We ran ωB97X-D3(BJ) on the gas-phase ligand-exchange reaction ReF6 + BCl3 → ReClF5 + BCl2F and found that its new Re–Cl bond length in the first product is 2.24 Å, its Mayer bond order (MBO) of the newly formed Re–Cl bond in the first product is 1.22, its partial atomic charge (Hirshfeld) on Re in product 1 is 0.84 e, its B–F internuclear separation for the new bond in the second-listed product is 1.32 Å, its Mayer bond order of the new B-F bond in the second product is 1.27 and its Hirshfeld charge on B in the second product is 0.25 e.

When the bimolecular gas-phase insertion step SiH2 + ReCl5 → Re(SiH2Cl)Cl4 is calculated with ωB97X-D3(BJ), the r(Re–Cl) of the reacting bond in the first reactant is 2.29 Å, the MBO of the reacting Re–Cl bond in reactant 1 is 1.04 and the Hirshfeld charge of Re in the first reactant is 0.46 e.